Simulation summary

Q: What does GGA-PBEsol give for Zr2SbN2 [P-3m1, #164]?
A: The density is 6.67 g/cm³, the energy above competing phases is 178 meV/atom and the states at Fermi level is 0.32 per eV per atom.

Task: estimate the optB86b-vdW result for Ta5Se2 [I4/mmm, #139].
Answer: density 13.43 g/cm³, energy above competing phases 3 meV/atom and states at Fermi level 0.64 per eV per atom